First-principles data

| crystal | space group | system | functional | remark | substitution energy [eV] |
|---|---|---|---|---|---|
| Ti8CN4 | P-4m2, #115 | hafnium substituting for titanium (site 4 of 4), 1 in 16 | HSE06 | - | 0.26 |
| Au3Ag2In3 | C2/m, #12 | lead substituting for indium (next to 4 Ag and 6 Au), 1 in 9 | MS-B86bl | doubtful: it includes the strain energy of another functional's geometry | 0.58 |
| Cu2Sb-type manganese aluminum germanide | - | gallium substituting for aluminum, 1 in 8 | r2SCAN | - | 0.31 |
| Zr2TiC | P-6m2, #187 | nitrogen substituting for carbon, 1 in 8 | r2SCAN | - | -1.91 |
| 2H-gallium arsenide | - | bromine substituting for arsenic, 1 in 24 | r2SCAN+SOC | doubtful: it includes the strain energy of another functional's geometry | 2.13 |
| TaIr | Pmma, #51 | molybdenum substituting for iridium (site 2 of 2), 1 in 12 | HSE06 | doubtful: the cell, or its vacuum, may be too small for this result | 1.41 |
| ordered Mg0.25Cd0.75Se0.25Te0.75 | Amm2, #38 | bromine substituting for selenium, 1 in 4 | r2SCAN+D3(BJ) | - | 0.81 |
| RhSn2 | I4/mcm, #140 | rhenium substituting for tin, 1 in 16 | optPBE-vdW | doubtful: it includes the strain energy of another functional's geometry | 2.95 |
| PdCu6 | R-3m, #166 | silver substituting for copper (site 3 of 3), 1 in 24 | r2SCAN | - | 0.28 |
| 3R β-CuCNS | - | platinum substituting for copper, 1 in 8 | PET-OMat-S (machine-learned potential) | - | 1.74 |
| tetradymite-type Bi2Se2Te | - | sulfur substituting for selenium, 1 in 14 | r2SCAN+D3(BJ) | - | -0.01 |
| TiCu2 | Fd-3m, #227 | tantalum substituting for titanium, 1 in 8 | HSE06 | - | 0.79 |
| La5GaTe8 | I-4 | Sr substituting for La (site 2 of 2), 1 in 10 | HSE06 | doubtful: it includes the strain energy of another functional's geometry | 1.34 |
| w-indium nitride | - | chlorine substituting for nitrogen, 1 in 18 | HSE06 | doubtful: it includes the strain energy of another functional's geometry | 1.07 |
| L12 TaCo3 | - | silver substituting for cobalt, 1 in 24 | optB86b-vdW | doubtful: it includes the strain energy of another functional's geometry | 1.70 |
| Ba3Al5 | P63/mmc, #194 | indium substituting for aluminum (3-fold site), 1 in 20 | r2SCAN+SOC | - | -0.52 |